| Formula | System | Method | Remark | Minimum principal value of the onsite force-constant tensor Φ_ii of the phosphorus atom [eV/Å²] | on-site force constant of P along the intermediate principal axis [eV/Å²] | on-site force constant of P along the stiffest direction [eV/Å²] |
|---|---|---|---|---|---|---|
| c-indium sesquioxide | P in an interstitial position (P_i), net charge +5 e | HSE | rough, as an atom is too loosely held to be harmonic | 57.4 | 63.4 | 68.2 |